First-principles data

When BaC4O4 (space group I4/mcm) is calculated with r2SCAN, the rms displacement at 298 K (Ba, c) is 0.100 Å, the rms displacement at 298 K (Ba, perpendicular to c) is 0.110 Å, the rms displacement at 298 K (C, c) is 0.094 Å, the rms displacement at 298 K (C, perpendicular to c) is 0.116 Å, the rms displacement at 298 K (O, c) is 0.117 Å and the rms displacement at 298 K (O, perpendicular to c) is 0.137 Å.
We ran PBEsol + SOC on SrAuSi3 (space group I4mm) and found that its superconducting temperature at other mu star (0.10) is 1.2 K and its superconducting temperature at other mu star (0.16) is 0.21 K.
We ran r²SCAN+U on V4O7 (space group P-1) and found that its rms displacement along one axis at 0 K (V) is 0.037 Å and its rms displacement along one axis at 0 K (O) is 0.053 Å.
When CuInGa4Se8 (space group P-42m) is calculated with r²SCAN+rVV10 and r²SCAN (remark: signs depend on the cell's orientation), the piezoelectric stress coefficient (e14) is -0.12 C/m² and the piezoelectric stress coefficient (e36) is -0.08 C/m².